ScTiPd2 [P4/mmm], (110) surface, 8.9 Å film | SOGGA | calculated band gap 0.0 eV